DFT results

formula & symmetry & system & method & result & expt. \\
\hline
MoGeSi & P4/nmm, tetragonal & - & PET-OMat-S (machine-learned potential) & minimum optical phonon frequency ω_min at the Γ point (imaginary modes negative) 147.2 cm^-1 & - \\
WMoGe & R3m, rhombohedral & - & DFT (PBEsol) & average DOS within approximately ±0.2 eV of the Fermi level 0.577 states/eV per atom; mean Fermi velocity ⟨vF⟩ 3.414 10⁵ m/s; polycrystalline shear modulus in the Voigt-Reuss-Hill approximation 47.70 GPa; VRH-averaged elastic modulus E 132.8 GPa; C11 276.9 GPa; C12 139.7 GPa & - \\
hexagonal gallium nitride & - & - & DFT (PBEsol) & εs 10.4 & static permittivity 9 (300 K) \\
tantalum nitride (TaN) & P-62m, hexagonal & 3 GPa & DFT (r2SCAN) & phonon-limited basal-plane resistivity at room temperature 10.75 micro-ohm cm; phonon-limited electrical resistivity ρc at room temperature 11.12 micro-ohm cm; λep 0.113; electronic mean free path at room temperature 34.83 nm & TaN (ε, P-62m) at ambient pressure: resistivity 128 μΩ cm \\